Simulation summary

Formula, Symmetry, Case, Functional, Remark, Result
magnesium manganese gallium selenide MgMnGa4Se8, P-4, -, r2SCAN+rVV10 and HSE06, -, static dielectric constant κ 8.8
CaGaO(BO3), Ccc2, -, r2SCAN, -, root-mean-square displacement of Ca along one axis at 0 K 0.048 angstrom; root-mean-square displacement of Ga along one axis at 0 K 0.039 angstrom; root-mean-square displacement of B along one axis at 0 K 0.055 angstrom; root-mean-square displacement of O along one axis at 0 K 0.061 angstrom
Ag2MgSnS4, P-42m, electrons, r2SCAN + spin-orbit coupling, "The undoped crystal's own electrons and holes change the coefficient by 10 μV/K or more up to 10¹⁸ per cm³ at 900 K, and the second set's often at heavier doping and lower temperature too. Those values hang on the gap, and on giving electrons and holes the same relaxation time. r2SCAN usually makes a gap too narrow. HSE06 gives these bands a gap of 1.58 eV", S at carrier concentration 1e+18 cm⁻³ and T = 600 K -434 μV K⁻¹; S at carrier concentration 1e+19 cm⁻³ and T = 600 K -250 μV K⁻¹; S at carrier concentration 1e+20 cm⁻³ and T = 600 K -113 μV K⁻¹
Ni2ScSbO6, R3, at 300 K, r2SCAN+U, -, median heat-carrier MFP 93 nm; median speed of heat-carrying phonons 3.7 km/s; median relaxation time τ of the heat carriers 20 ps
Ba(IO3)2, C2/c, holes, r2SCAN + spin-orbit coupling, -, S at carrier concentration 1e+18 cm⁻³ and T = 600 K 764 μV K⁻¹; S at carrier concentration 1e+19 cm⁻³ and T = 600 K 566 μV K⁻¹; S at carrier concentration 1e+20 cm⁻³ and T = 600 K 368 μV K⁻¹; S at carrier concentration 1e+21 cm⁻³ and T = 600 K 177 μV K⁻¹
lithium manganese vanadium fluoride LiMnVF6, P4_2nm, -, PBEsol+U, -, ion-clamped dielectric constant 2.51; ionic permittivity 5.48; refractive index n 1.58; double refraction 0.026; below-bandgap Fresnel reflectance 0.051; electronic polarizability 8.43 Å³ per formula unit
magnesium zinc iron oxide Mg30ZnFeO32, P4/mmm, at 600 K, r2SCAN+U, -, lattice contribution to the thermal conductivity 13 W/mK; kL (no isotope scattering) 13 W/mK; κL at 100 nm grain size 7.9 W/mK; phonon thermal diffusivity 3.2 mm²/s; constant-volume heat capacity 4.10 MJ/(m³ K); mode-heat-capacity-weighted average anharmonic linewidth as a percentage of frequency 2.4
strontium gallium aluminum selenide Sr2GaAlSe5, Cmc2_1, at 300 K, r2SCAN+rVV10, -, phonon frequency at 50% of cumulative κ_lat (grain size 100 nm) 53 cm^-1; phonon frequency at 90% of cumulative κ_lat (grain size 100 nm) 142 cm^-1